{"formula": "attack of HF2⁻(aq) that breaks the Zr–O bond of ZrF3-OSi(OH)3 (a cluster representing zirconium silicate)", "case": "3 additional explicit waters, etchant concentration 1 mol/L, via initial coordination of the entering group to the metal", "xc": "r2SCAN-D4/SMD//B3LYP-D4", "remark": "this method missed its lab check; includes the metal's uptake of water; the metal may hold too few waters; forms with a further bridge, which can be much lower, were left out", "Gibbs energy of the reactant complex relative to the separated reactants (25 °C) [kJ/mol]": -91.2, "Gibbs energy of the first transition state relative to the separated reactants (Zr-F forms and H transfer, 25 °C) [kJ/mol]": -60.3, "Gibbs energy of the first intermediate relative to the separated reactants (with the bond whole and a new group other than water on the metal, 25 °C) [kJ/mol]": -107.1, "Gibbs energy of the second transition state relative to the separated reactants (Zr-F forms and H transfer, 25 °C) [kJ/mol]": -69.3, "Gibbs energy of the second intermediate relative to the separated reactants (with the bond whole and a new group other than water on the metal, 25 °C) [kJ/mol]": -116.2, "Gibbs energy of the third intermediate relative to the separated reactants (with the bond whole and a new group other than water on the metal, 25 °C) [kJ/mol]": -124.5}
{"formula": "Zr diffusion along the Σ5 (210)[001] symmetric tilt grain boundary in fcc Rh", "xc": "DFT-r2SCAN", "remark": "this method missed its lab check", "activation energy including any defect formation (along [001]) [eV]": 2.27, "activation energy including any defect formation (along [1-20]) [eV]": 2.57, "activation energy in the easiest direction minus the bulk's [eV]": -1.20, "activation energy in the easiest direction minus the bulk's, plus the segregation energy [eV]": -1.81}
{"formula": "product complex (PC) for the ligand exchange NiCl2(g) + Ga(CH3)3(g) → Ni(CH3)Cl(g) + Ga(CH3)2Cl(g)", "case": "S = 1", "xc": "ωB97M-V//ωB97X-D3(BJ)", "remark": "not checked against measurements", "enthalpy at 298 K relative to the separated reactants [kJ/mol]": -128.5}
{"formula": "substitutional In on the Si site in freestanding WSi2N4 monolayer", "xc": "dielectric-dependent range-separated hybrid r2SCAN", "remark": "a shallow level, mostly set by the cell's size; depends on the cell's size; such values missed their lab check", "transition level above valence band (0/-1) [eV]": 0.84, "transition level below conduction band (0/-1) [eV]": 2.42, "transition level relative to the vacuum level (0/-1) [eV]": -4.95}